| formula | space group | theory | mean Bader basin volume (Ba) [Å³] | mean Bader basin volume (Mg) [Å³] | mean Bader basin volume (Sn) [Å³] |
|---|---|---|---|---|---|
| Ba3MgSn2 | Ibam | DFT (r2SCAN) | 34.8 | 10.5 | 64.0 |